Calculated properties

single Sn adatom at a close-packed step on the Ni(100) surface
functional: r2SCAN+rVV10
E(step foot) − E(terrace): -0.377 eV

HfO2 (amorphous) on WSe2 (monolayer), Hf atom (bonded to 6 O at 1.98 to 2.34 Å; 2.4 Å from the defect's centre; 2.5 Å into the amorphous HfO2 from the interface) at an O vacancy (charge +2; 1.5 Å into the amorphous HfO2 from the interface) in a stack
functional: HSE06 ΔSCF on HSE06+D3(BJ) geometries
remark: atoms' shifts narrowly missed their lab check; one small model of the interface; includes a wider rearrangement of the stack; the frozen core made Hf's shifts 21% too large in test molecules
hafnium 4f binding energy minus its average over the interior of the amorphous HfO2 lacking the defect: 0.26 eV

SiH(CH3)3* dissociation into Si(CH3)3* + H* on the Ru(0001) surface at an acac coverage of 2.5 nm⁻², 1.59 nm² cell, acac: acetylacetonate
functional: r2SCAN+rVV10//rev-vdW-DF2
remark: the same calculation in rev-vdW-DF2 missed its lab check on clean surfaces' barriers; the barrier may be far too high, as the top wasn't joined to the reactant; any barrier to entering the layer is left out; no saddle, as the path falls straight to the products
energy of the highest point on the proposed path relative to the gas-phase reactant: -0.30 eV

Si-N bond-breaking reaction in wet etching of silicon nitride by aqueous H3PO4 plus H3O⁺ (cluster model Si(OH)F2-NHSiH3), reactants plus 3 explicit H2O, preformed etchant complex conc. 1 M, associative mechanism
functional: ωB97M-V/C-PCM//B3LYP-D4
remark: this method missed its lab check
relative Gibbs energy of the pre-reactive complex (25 °C, separated reactants as zero): 39.8 kJ/mol
Gibbs energy of activation Δ‡G for TS1 measured from the isolated reactants (formation of the Si-O bond, 25 °C): 63.0 kJ/mol
free-energy difference at 25 °C (first intermediate, an adduct, minus separated reactants): 49.6 kJ/mol
G_rel of the 2nd TS (H transfer, 25 °C, reference: reactants at infinite separation): 65.4 kJ/mol
Gibbs energy ΔG of the 2nd intermediate (addition complex) relative to the infinitely separated reactants at 25 °C: 10.8 kJ/mol
G(product complex) − G(separated reactants) at 25 °C: -37.7 kJ/mol

intermetallic Ni3Al (Pm-3m), ordered fcc (L1_2), tensile axis ∥ [110], σij = 0 except for the axial component
functional: PBEsol
stiffness of the softest long-wavelength acoustic mode at a tensile strain of 6.2%: 14.8 GPa

(110) surface of MgF2, reaction Mg(acnac)* + F* + Hacnac(g) → Mg(acnac)2* + HF(g) (acnac = 4-iminopent-2-en-2-olate) at a top Mg atom (originally bonded to 5 F), surface unit cell of 1.58 nm²
functional: r2SCAN+rVV10
remark: not checked against measurements; a state may be metastable
ΔE of ligand uptake: 1.13 eV

Cl diffusion along the Σ13 (320)[001] symmetric tilt grain boundary in fcc Cu
functional: r2SCAN
remark: this method missed its lab check
relative energy of substitutional Cl, referenced to the most stable Cl state there: 0.29 eV
energy of substitutional Cl paired with an Cu-site vacancy, relative to the lowest-energy Cl state there: 0.00 eV
E(Cl interstitial or interstitialcy) − E(most stable Cl state there): 0.50 eV

zinc oxide ZnO, substitutional Sb impurity at the Zn site (SbZn), charge state +2, 1 unpaired electron, free-carrier scattering neglected, defect concentration 1×10²⁰ cm⁻³, directionally averaged
functional: HSE06 (partly with r2SCAN force constants) + T-matrix and Boltzmann transport
remark: the same calculation in r2SCAN missed its lab check on dopants that give free carriers; the defect's scattering is probably a little low; leaves out scattering by the defect's spin or reorientation
phonon thermal conductivity at 300 K with mean free paths limited to 20 nm by boundary scattering: 7.96 W/(m·K)
phonon thermal conductivity at 300 K with mean free paths limited to 100 nm by boundary scattering: 12.3 W/(m·K)
phonon thermal conductivity at 300 K with mean free paths limited to 1000 nm by boundary scattering: 15.9 W/(m·K)

InGaZnO4:Pb (R3m) at a doping concentration of 7.7×10²⁰ cm⁻³ (6.25% of Zn replaced), periodically doped crystal, Ga and Zn segregated by layer, neutral dopants in a Cs configuration, cell held at the pristine r2SCAN size and shape, no spin-orbit interaction
functional: TASK on r2SCAN geometries
remark: not checked against measurements
calculated band centre of the Pb s gap band above the VBM: 1.30 eV
calculated bottom of the Pb s in-gap level, above E_VBM: 1.21 eV
calculated top of the Pb s level in the gap above the valence band edge: 1.32 eV
occupancy of the Pb s gap level: 100 %
Pb-atom weight of the Pb s gap level: 29 %

BN (F-43m), S–S defect pair (SN–SN), most stable geometry for each charge state
functional: HSE06
remark: not checked against measurements
ΔEf (q = 0) at a hydrostatic volume change ΔV/V0 = -1.5%: 813 meV
ΔEf (q = 0) at a hydrostatic volume change ΔV/V0 = +1.5%: -799 meV
change in defect formation energy at -2% biaxial strain in the (001) plane, most favorable orientation, charge state 0: 1626 meV
change in defect formation energy at +2% biaxial strain in the (001) plane, most favorable orientation, charge state 0: -1741 meV
ΔE_form (-1% strain, uniaxial stress ∥ [110], q = 0, most stable orientation): 363 meV
ΔE_form (+1% strain, uniaxial stress ∥ [110], q = 0, most stable orientation): -464 meV

polar orthorhombic (Pca21) HfO2 with La on 6.25% of the cation sites and Ta on 6.25% of the cation sites, clamped to the polar phase's (001) plane at -2% biaxial strain, in its own lowest orientation, one quasi-random Hf28La2Ta2O64 cell
functional: r2SCAN+rVV10
average effective coordination number of La: 6.8
average length of bonds to La: 2.362 angstrom
average effective coordination number of Hf: 6.7
average length of bonds to Hf: 2.131 angstrom
average effective coordination number of Ta: 6.5
average length of bonds to Ta: 2.043 angstrom

titanium silicide TiSi2 (Cmcm), substitutional Re impurity at the Ti site (ReTi)
functional: PBEsol on r2SCAN geometries
remark: not checked against measurements
heat of solution of rhenium (references: bulk Re and bulk Ti): 2.38 eV